First-principles data

PBEsol gives TiO2:Pb,H (rutile, 1 Pb_Ti + 2 H_i in 8 f.u.) (T = 0 K, single domain, strain fixed at the zero-stress geometry, most favorable configuration found, SG Cm, ideal rutile cell axes, a ≤ b) (remark: the same calculation in r2SCAN+rVV10 missed its lab check; undoped rutile TiO2 comes out much too soft) a lowest principal static permittivity of 17.3, a middle principal static permittivity of 40.8 and a highest principal static permittivity of 65.7.

LAK on r2SCAN geometries gives Sn-doped SiGe (F-43m, 8.7×10²⁰ cm⁻³, 3.7% of Si sites substituted) (ordered alloy supercell, periodic charge-neutral doping, pristine r2SCAN lattice constants, SOC not included) (remark: not checked against measurements) a band velocity relative to the undoped band's (corrected for the array's band folding, conduction band, at the level that one electron per dopant would reach) of 1, a spectral weight kept by the unfolded band (conduction band, at the level that one electron per dopant would reach) of 99 %, a share of the band on Sn (conduction band, at the level that one electron per dopant would reach) of 1.8 % and a share of the band on the replaced atom before doping (conduction band, at the level that one electron per dopant would reach) of 1.7 %.